Calculated properties

Ca-Mg-Pt-In compound Ca₂Mg₃Pt₂In [Cm] by r2SCAN -> stiffness coefficient c11 77.9 GPa, stiffness coefficient c12 40.0 GPa, stiffness coefficient c13 37.8 GPa, stiffness coefficient c22 88.0 GPa, stiffness coefficient c23 53.5 GPa, stiffness coefficient c33 90.9 GPa
ZrGeTe [P4/nmm] by r2SCAN -> modulus of rigidity 34.0 GPa, elastic modulus 79.0 GPa, transverse contraction ratio 0.16, crystallographic density Dx 6.76 g/cm^3, incompressibility K 21.4 GPa, elastic anisotropy (universal index) 5.5; vs experiment: density 7.51 g/cm³ (tetragonal, directly measured, not X-ray)
Rb₂Ba₃Cu₂Sb₂S₁₀ [C2/m] by r²SCAN+rVV10 -> stiffness coefficient c11 54.3 GPa, stiffness coefficient c12 24.8 GPa, stiffness coefficient c13 23.8 GPa, stiffness coefficient c22 56.4 GPa, stiffness coefficient c23 25.7 GPa, stiffness coefficient c33 64.3 GPa
Sc-Ag-In compound Sc₄AgIn₃ [P4/mmm] by r2SCAN -> interband ε2 averaged over 800–2500 nm 32